DFT results

According to r2SCAN+U, MnSn2SbO8 (Cmmm) has a size of the spin moment per manganese atom with spin-orbit interaction included of 3.37 μB. According to r2SCAN meta-GGA, Cr2RhIr5 (Amm2) has a size of the spin moment per chromium atom with spin-orbit interaction included of 2.03 μB, a size of the spin moment per rhodium atom with spin-orbit interaction included of 0.32 μB, a size of the spin moment per iridium atom with spin-orbit interaction included of 0.33 μB and a total spin moment (SOC included) of 2.09 μB per formula unit. At the r2SCAN meta-GGA level, Na2NpSnO6 (P21/c) shows a size of the spin moment per neptunium atom with spin-orbit interaction included of 0.94 μB. At the r2SCAN+U level, FrNiVF6 (Imma) shows a size of the spin moment per nickel atom with spin-orbit interaction included of 1.74 μB and a size of the spin moment per vanadium atom with spin-orbit interaction included of 1.52 μB. At the r2SCAN+rVV10 level, Tl3Ca2USe6 (C2/m) shows a size of the spin moment per uranium atom with spin-orbit interaction included of 1.24 μB. According to r2SCAN+rVV10, Na3LaPu2Se6 (C2/m) has a size of the spin moment per plutonium atom with spin-orbit interaction included of 4.65 μB and a total spin moment (SOC included) of 9.72 μB per formula unit. At the r2SCAN+U level, KNaUBr6 (P-31c) shows a size of the spin moment per uranium atom with spin-orbit interaction included of 1.85 μB and a total spin moment (SOC included) of 1.90 μB per formula unit. At the r2SCAN meta-GGA level, Cr5Os (P4/mmm) shows a size of the spin moment per osmium atom with spin-orbit interaction included of 0.37 μB and a total spin moment (SOC included) of 1.73 μB per formula unit. According to r2SCAN+rVV10, K2Li2UTe4 (C2/m) has a size of the spin moment per uranium atom with spin-orbit interaction included of 2.00 μB. According to r2SCAN+rVV10, Pb2OsF8 (P-1) has a size of the spin moment per osmium atom with spin-orbit interaction included of 0.92 μB. According to r2SCAN meta-GGA, Zr5FeBi2 (Pbam) has a size of the spin moment per iron atom with spin-orbit interaction included of 0.81 μB and a total spin moment (SOC included) of 0.30 μB per formula unit. According to r2SCAN meta-GGA, Hf3Co6Ga2 (Im-3m) has a size of the spin moment per cobalt atom with spin-orbit interaction included of 1.25 μB and a total spin moment (SOC included) of 6.53 μB per formula unit. According to r2SCAN meta-GGA, EuHfF7 (P21) has a size of the spin moment per europium atom with spin-orbit interaction included of 5.84 μB and a total spin moment (SOC included) of 5.98 μB per formula unit. According to r2SCAN+U, Mg2UMoO6 (R3) has a size of the spin moment per uranium atom with spin-orbit interaction included of 0.95 μB, a size of the spin moment per molybdenum atom with spin-orbit interaction included of 1.73 μB and a total spin moment (SOC included) of 3.94 μB per formula unit. At the r2SCAN meta-GGA level, CrNi15Sn4 (P4/mmm) shows a size of the spin moment per chromium atom with spin-orbit interaction included of 2.33 μB and a total spin moment (SOC included) of 1.54 μB per formula unit. According to r2SCAN+U+rVV10, Cu2PuCl6 (P21/c) has a size of the spin moment per plutonium atom with spin-orbit interaction included of 3.76 μB and a total spin moment (SOC included) of 3.85 μB per formula unit. At the r2SCAN meta-GGA level, Ba2CuTeO6 (I4/mmm) shows a size of the spin moment per copper atom with spin-orbit interaction included of 0.66 μB. According to r2SCAN+U, RaMn2Cm2O7 (I4/mmm) has a size of the spin moment per manganese atom with spin-orbit interaction included of 3.50 μB and a size of the spin moment μS per curium atom with spin-orbit interaction included of 6.10 μB. At the r2SCAN meta-GGA level, Ti6CrBi2 (P-62m) shows a size of the spin moment per chromium atom with spin-orbit interaction included of 1.83 μB. At the r2SCAN+rVV10 level, InGa2NpCl6 (R3) shows a size of the spin moment per neptunium atom with spin-orbit interaction included of 3.54 μB and a total spin moment (SOC included) of 3.88 μB per formula unit. At the r2SCAN+rVV10 level, Li2CeYTe4 (P2/m) shows a size of the spin moment per cerium atom with spin-orbit interaction included of 1.03 μB. At the r2SCAN meta-GGA level, RbNiUS3 (Cmcm) shows a size of the spin moment per nickel atom with spin-orbit interaction included of 0.68 μB, a size of the spin moment per uranium atom with spin-orbit interaction included of 1.60 μB and a total spin moment (SOC included) of 0.91 μB per formula unit. At the r2SCAN meta-GGA level, Eu6NpO12 (R-3) shows a size of the spin moment per europium atom with spin-orbit interaction included of 5.92 μB, a size of the spin moment per neptunium atom with spin-orbit interaction included of 0.96 μB, a size of the spin moment per oxygen atom with spin-orbit interaction included of 0.11 μB and a total spin moment (SOC included) of 36.78 μB per formula unit. At the r2SCAN meta-GGA level, Hf2AuAl3 (R-3m) shows a size of the spin moment per hafnium atom with spin-orbit interaction included of 0.21 μB and a total spin moment (SOC included) of 0.69 μB per formula unit.